Simulation summary

formula & space group & case & theory & remark & result \\
\hline
In1 P1 & F-43m & substitutional Fe on the In site at the In-core 90° Shockley partial, Burgers vector 1/6⟨112⟩, line along ⟨110⟩, glide plane (111), core structure: glide set, with the double-period reconstruction, one defect per 16.7 Å of line & r²SCAN & not checked against measurements; includes the potential of a charged line, which depends on the cell & transition level above the bulk valence band (+1/0, at the core) 0.89 eV \\
amorphous oxide with a metal composition of In:Ga:Zn = 5:1:3 & - & In atom (neighbours O at 2.08, 2.11, 2.14, 2.17 and 2.21 Å; nearest metal Zn at 3.00 Å; 2.44 Å from the defect) at an O vacancy (charge +2; the missing O was bonded to 3 In and 1 Zn; nearest metals Zn at 2.2 Å, In at 2.4 Å, In at 2.5 Å, In at 2.6 Å and In at 3.0 Å) & HSE06 ΔSCF on r2SCAN geometries & not checked against measurements; a learned potential made the glass; without the cell's charged background, about 0.2 eV higher per unit of positive charge & core-level In 3d binding-energy shift (relative to its element's mean in the defect-free film) 0.59 eV \\
clean germanium (001) 2×1 surface under an equibiaxial in-plane strain of −3.0% & - & neutral Al atom on Ge's site, 1.20 nm² simulation cell & r2SCAN+rVV10 & - & mean length of the Al atom's bonds to the host (in the top atomic layer) 2.50 Å; mean length of the Al atom's bonds to the host (in the second atomic layer) 2.49 Å; mean length of the Al atom's bonds to the host (in the third atomic layer (between the dimer rows)) 2.45 Å; mean length of the Al atom's bonds to the host (in the third atomic layer (under a dimer row)) 2.68 Å; mean length of the Al atom's bonds to the host (in the fourth atomic layer (between the dimer rows)) 2.44 Å; mean length of the Al atom's bonds to the host (in the fourth atomic layer (under a dimer row)) 2.43 Å \\
Cu & Fm-3m & decohesion at a (100) layer of yttrium atoms substituting for copper, Y coverage 3.92 atoms nm⁻² or 1 per 4 primitive 1×1 cells, no net cell charge, cleavage through a 1.79 Å interlayer gap & r²SCAN & - & traction (at a rigid opening of 2.2 Å) 4.47 GPa \\
amorphous In-Ga-Zn oxide (In:Ga:Zn = 1:3:6) & - & O atom (bonded to 1 Ga and 2 Zn; to 1 In, 1 Ga and 2 Zn without the defect; 3.07 Å from the defect) at an O vacancy holding one H (charge +1; as H on metal; the missing O was bonded to 1 In, 1 Ga and 2 Zn; nearest metals Zn at 1.9 Å, Zn at 2.0 Å, Ga at 2.4 Å, In at 2.4 Å and Zn at 2.9 Å) & r²SCAN & not checked against measurements; a learned potential made the glass; without the cell's charged background, about 0.2 eV higher per unit of positive charge; with the core hole its sign may differ & initial-state O 1s binding-energy shift (relative to its element's mean in the defect-free film) -0.23 eV; initial-state O 1s binding-energy shift (relative to the same atom without the defect) -0.08 eV \\
gas-phase reaction of cobalt acetylacetonate, Co(acac)2, with CH$_3$ to form Co(CH$_3$C(O)CHC(CH$_2$)O)(acac) and CH$_4$ & - & acac: acetylacetonate & ωB97X-D3(BJ) & - & C-H distance (reacting bond in the first reactant) 1.10 Å; C-H Mayer bond order (reacting bond in the first reactant) 0.95; Hirshfeld charge on the Co in the first reactant 0.43 e; Hirshfeld charge on the C at the reaction site in the first reactant -0.12 e \\
conversion of adsorbed 1,3-cyclohexadiene into cyclo[CH$_2$CHCHCHCHCH]* and H* on Ru(0001) precovered with 4.9 C$_2$H$_5$/nm² & - & 1.02 nm² cell, chd: 1,3-cyclohexadiene & optB88-vdW//rev-vdW-DF2 & the same calculation in rev-vdW-DF2 missed its lab check on clean surfaces' barriers; the layer has a lower arrangement that the search missed; the layer rearranges into a higher form than its reference, and a lower one may exist; the search may have missed a lower arrangement of the layer; any barrier to entering the layer is left out & energy of the transition state relative to the gas-phase reactant -0.40 eV \\
TiAlN2 & I41/amd & Br trapped at a vacancy of Ti, Br next to 6 N and 3 Ti and 1 Al, one Al atom moved from its own site to a site of Ti & PBEsol on rescaled r2SCAN geometries & not checked against measurements; the small cell strains the interstitial, raising its energy; the lone vacancy reconstructs, with one Al atom moved from its own site to a site of Ti & binding energy of interstitial Br to the vacancy (positive if they attract, without zero-point energy) 2.43 eV; binding energy of interstitial Br to the vacancy (positive if they attract, with zero-point energy from r2SCAN) 2.43 eV \\
amorphous ternary oxide containing gallium and zinc in a mole ratio of 1 to 1 & - & O atom (bonded to 2 Ga and 2 Zn; to 1 Ga and 2 Zn without the defect; 3.14 Å from the defect) at an O vacancy (charge +2; the missing O was bonded to 2 Ga and 1 Zn; nearest metals Zn at 1.8 Å, Ga at 2.0 Å, Ga at 2.4 Å, Ga at 3.0 Å and Zn at 3.2 Å) & LAK on r2SCAN geometries & such values missed their lab check; a learned potential made the glass & quadrupole coupling C_Q of ¹⁷O 2.35 MHz \\
Mo(PF$_3$)$_6$* dissociation to Mo(PF$_3$)$_5$* + PF$_3$* on β-Mo$_2$N(001) (Mo/N termination) & - & - & RPBE//rev-vdW-DF2 & this method puts whole depositions too far uphill & reaction energy (each species adsorbed separately) -0.69 eV \\
wet-etch step in which aqueous OH⁻ breaks the Si-O bond of the SiO$_2$ cluster model Si(OH)$_3$-OSiH$_3$ & - & associative attack at 1 molar etchant, with 6 more water molecules included explicitly & ωB97M-V/C-PCM//B3LYP-D4 & this method missed its lab check & Gibbs energy barrier at 25 °C (largest rise from the reactants or any minimum reached first) 56.1 kJ/mol; log10 of the Eyring rate per bond in s⁻¹ (25 °C, 1 mol/L of etchant) 3.0 \\
bare hexagonal La2O3(0001) & - & etch step CH2F2(g) → CH2F (on 1 La and 1 O) + F (on 3 La), with the surface's La-O formed (CH2F2 breaking its C-F bond), 1.20 nm² cell & r2SCAN+rVV10 & - & change in the cell's outward dipole (with the products adsorbed, from the surface before the step) 0.01 e Å \\
Ga1 P1 & F-43m & pure shear stress on the (111) plane in the [-1-12] direction & r²SCAN & - & strain energy (at 35% shear strain) 390.7 meV/atom \\
gaseous Si(iPr)3 & - & name: triisopropylsilicon & G0W0@ωB97X-D3(BJ)//ωB97X-D3(BJ) & not checked against measurements & binding energy of occupied level 13 (counted from the highest, with levels of like energy grouped) 16.2 eV; binding energy of occupied level 14 (counted from the highest, with levels of like energy grouped) 19.0 eV; binding energy of occupied level 15 (counted from the highest, with levels of like energy grouped) 19.6 eV; binding energy of occupied level 16 (counted from the highest, with levels of like energy grouped) 22.2 eV; binding energy of occupied level 17 (counted from the highest, with levels of like energy grouped) 24.6 eV \\
CuAu-I ordered In$_{0.5}$Ga$_{0.5}$As & P-4m2 & Sn-vacancy pair ($\mathrm{Sn_{In}}$–$\mathrm{Vac_{As}}$), In and Ga in alternate (001) planes (the real alloy is mostly random), charge 0, atom: Sn with 3 As at 2.66 to 2.73 Å and 1 In at 3.23 Å, part of the defect & r2SCAN ΔSCF & such values missed their lab check, which had only other elements; one k-point can split like atoms by about 0.3 eV & core-level Sn 3d binding-energy shift (relative to Sn on In's site at charge +1) -1.00 eV; initial-state part of the Sn 3d shift (relative to Sn on In's site at charge +1) -0.96 eV; final-state (screening) part of the Sn 3d shift (relative to Sn on In's site at charge +1) -0.04 eV \\
ZnF$_2$(110) slab with one more ZnF$_2$ unit & - & ligand transfer F* + HCl → Cl* + HF, which hands Cl to the added Zn atom (originally bonded to 5 F), in-plane supercell area: 1.65 nm2 & ωB97M-V//r2SCAN+rVV10 & not checked against measurements & adsorption energy before reaction (negative if bound) -0.60 eV; reaction energy (from the separated reactants to the adsorbed products, before desorption) -0.84 eV; reaction energy (from the separated reactants to the separated products, in the surface's lowest form found) -0.42 eV \\